Simulation summary

## BiTeI (P3m1)
PBEsol's harmonic phonons results
zero-point shift of the gap at a fixed lattice: -37 meV
shift of the gap at 300 K at a fixed lattice: -121 meV

## antifluorite Li2Te (Fm-3m)
PBEsol's harmonic phonons results
zero-point shift of the gap at a fixed lattice: -129 meV
shift of the gap at 300 K at a fixed lattice: -203 meV